Compound & Functional & Remark & Reaction barrier referenced to the separately adsorbed reactants [eV] \\
\hline
surface step CH3C(C)C(C)CH2* + O* → CH3C(C)C(C)CH* + OH* on the (10-11) face of ruthenium & optB88-vdW//rev-vdW-DF2 & the same calculation in rev-vdW-DF2 missed its lab check & 1.90 \\
the reaction CH3C(CH3)N* + O* → CH3C(CH2)N* + OH* on Mo(321) & rev-vdW-DF2 & this method missed its lab check & 1.12 \\